Calculated properties

HISS run on peroxide-type STH defect (q = +2) in a-InGaZnO4 (low density, 4.75 g cm⁻³), on atoms within a few Å of an O site at the VBM, initially bonded to Zn (1.85 Å), Zn (1.91 Å) and In (2.08 Å) (remark: a learned potential made the glass; not checked against measurements, and a related check on crystals missed; a single hole may be bound too weakly; one site in one model; includes a lasting rearrangement of the glass) finished: effective correlation energy U = -0.21 eV